According to r2SCAN+U, LaCrTeO6 (P-31c, #163) has a centroid of the La-projected phonon DOS of 119 cm^-1, a centroid of the Cr-projected phonon DOS of 327 cm^-1, a centroid of the Te-projected phonon DOS of 259 cm^-1 and a centroid of the O-projected phonon DOS of 454 cm^-1.
At the r2SCAN level, cubic PbTiO3 (Pm-3m, #221) (remark: has imaginary modes) shows a most imaginary phonon frequency of -171 cm^-1, a max. phonon frequency of 806 cm^-1 and a highest zone-centre LO frequency of 672 cm^-1.
At the r2SCAN level, TaO(PO4) (Cc) shows a static ε_r of 54.
According to r2SCAN, HfRuIrAl (F-43m, #216) has a centroid of the Hf-projected phonon DOS of 154 cm^-1, a centroid of the Ru-projected phonon DOS of 193 cm^-1, a centroid of the Ir-projected phonon DOS of 140 cm^-1 and a centroid of the Al-projected phonon DOS of 287 cm^-1.
At the HSE06 + SOC level, BiCdSe2I (C2/m, #12) shows a σ/τ (undoped, best-conducting axis, 900 K) of 0.0013 ×10¹⁸ per Ω m s, a second-highest principal conductivity over scattering time at 900 K without doping of 0.00027 ×10¹⁸ per Ω m s and an electrical conductivity divided by relaxation time (undoped, third-best conducting axis, 900 K) of 0.00022 ×10¹⁸ per Ω m s.
According to r2SCAN+rVV10, chalcopyrite CdGeAs2 (I-42d, #122) has an average on-site force constant of Cd of 93 N/m, an average on-site force constant of Ge of 180 N/m and an average on-site force constant of As of 159 N/m.
At the r2SCAN level, Ba4Sm2Cu2O9 (P-4n2) (remark: has imaginary modes; without LO-TO splitting) shows a highest Γ-point phonon frequency of 599 cm^-1.
At the r2SCAN and r2SCAN+rVV10 level, In2Se3 (Cc) shows a highest polar longitudinal optical phonon frequency of 249 cm^-1.
According to r2SCAN+rVV10, Ba4Ga4SnSe12 (P-42_1c, #114) (for T = 300 K) has a cubic-to-harmonic force ratio in percent at classical thermal displacements of 19, a Γ_4ph as a percentage of Γ_total for heat-carrying phonons of 10 and a percentage of κ_lat carried by phonon coherences of 20.
At the r2SCAN level, Cu2ZnSiSe2S2 (C2, #5) (for T = 300 K) shows a median mean free path of heat-carrying phonons of 180 nm, a κ-weighted median phonon speed of 2.8 km/s and a τ_median of heat-conducting phonons of 55 ps.
At the r2SCAN level, MgMnHfSe4 (Imma, #74) shows a one-dimensional rms displacement of Mg atoms at 298 K of 0.116 Å, a one-dimensional rms displacement of Mn atoms at 298 K of 0.136 Å, a one-dimensional rms displacement of Hf atoms at 298 K of 0.110 Å and a one-dimensional rms displacement of Se atoms at 298 K of 0.105 Å.
According to HSE06, BiRuO4 (Pc, #7) has an ε_inf of 11.6, a refractive index n of 3.41, a birefringence of 0.670, a below-gap reflectance of 0.298 and an electronic polarisability of 14.1 Å³ per formula unit.